BaBeSbH (space group P3m1) by r²SCAN -> hole mass (harmonic mean over directions) 0.521 m_e
LiAgIn2Se3S (space group P1) by HSE12s -> hole mass (harmonic mean over directions) 0.460 m_e, shear modulus (Hill average) 16.20 GPa, Young's modulus (Hill average) 43.00 GPa, highest zone-centre vibration of the computed cell 340.2 cm⁻¹, energy of mixing from LiAgIn2S4 and LiAgIn2Se4 in the I-4 structure 2.243 meV/atom, Poisson's ratio (Hill average) 0.327
GeO4Ti (space group I-4m2), (001) plane strained biaxially by +1.2% by r²SCAN -> hole mass (harmonic mean over directions) 1.831 m_e
Cu2MgSiSe2Te2 (space group Fmm2) by PBEsol+U -> hole mass (harmonic mean over directions) 0.296 m_e
Rb3SbSe4 (space group I-43m) by r²SCAN -> hole mass (harmonic mean over directions) 1.592 m_e
Cs4Na4Po3Te (space group I4mm) by r²SCAN -> hole mass (harmonic mean over directions) 0.882 m_e, highest zone-centre vibration of the computed cell 171.5 cm⁻¹, energy of mixing from CsNaPo and CsNaTe in the P4/nmm structure 1.069 meV/atom
InAl4P4Sb (space group R3m) by BEEF-vdW -> hole mass (harmonic mean over directions) 0.287 m_e
Li5PTe (space group P4/mmm) by SCAN -> hole mass (harmonic mean over directions) 0.510 m_e
potassium silver gold fluoride K3Ag2AuF6 (space group C2/m) by AK13 (remark: doubtful) -> hole mass (harmonic mean over directions) 8.283 m_e
K2LiNaSSe (space group Pmm2) by r²SCAN (remark: doubtful) -> hole mass (harmonic mean over directions) 1.380 m_e
KLi2PS4 (space group I-42m) by r²SCAN+D4 -> hole mass (harmonic mean over directions) 1.221 m_e
Pb6SnSe7 (space group I4/mmm) by r²SCAN -> hole mass (harmonic mean over directions) 0.146 m_e
magnesium mercury zinc telluride MgHgZn2Te4 (space group P-4m2) by r²SCAN -> hole mass (harmonic mean over directions) 0.243 m_e
Cd2InLiS2Se2 (space group Fmm2) by r²SCAN+D3(BJ) -> hole mass (harmonic mean over directions) 0.452 m_e
AlAs2Ga2P (space group Imm2) by PBEsol -> hole mass (harmonic mean over directions) 0.175 m_e, shear modulus (Hill average) 44.36 GPa, Young's modulus (Hill average) 111.2 GPa, Poisson's ratio (Hill average) 0.253, Vickers hardness (empirical estimate) 6.699 GPa
K3RbAg2Sb2 (space group Pm) by PBEsol -> hole mass (harmonic mean over directions) 1.600 m_e, shear modulus (Hill average) 9.24 GPa, Young's modulus (Hill average) 23.83 GPa, highest zone-centre vibration of the computed cell 195.8 cm⁻¹, energy of mixing from Rb2AgSb and K2AgSb in the Cmcm structure 2.539 meV/atom, Poisson's ratio (Hill average) 0.289
copper yttrium gallium selenide Cu2YGaSe4 (space group I-42m) by HSE06 (remark: doubtful) -> hole mass (harmonic mean over directions) 0.648 m_e
CsNa2Bi intermetallic (space group Fm-3m) by SCAN -> hole mass (harmonic mean over directions) 0.131 m_e
Br5CaClSbTl (space group P1) by PBEsol -> hole mass (harmonic mean over directions) 1.329 m_e, shear modulus (Hill average) 5.15 GPa, Young's modulus (Hill average) 13.85 GPa, highest zone-centre vibration of the computed cell 224.7 cm⁻¹, energy of mixing from CaTlSbCl6 and CaTlSbBr6 in the P312 structure 0.263 meV/atom, Poisson's ratio (Hill average) 0.345
AlBGaN3 (space group Imm2) by MN15-L -> hole mass (harmonic mean over directions) 0.626 m_e
BaCu2GeS3Se (space group P1) by r²SCAN+D3(BJ) -> hole mass (harmonic mean over directions) 0.783 m_e
ClI5In2KSc (space group P1) by PBEsol (remark: doubtful) -> hole mass (harmonic mean over directions) 1.183 m_e
CaMgAsH (space group P4/nmm) by LDA (VWN) -> hole mass (harmonic mean over directions) 0.623 m_e
N2OScTa (space group Ima2) by r²SCAN-L -> hole mass (harmonic mean over directions) 0.423 m_e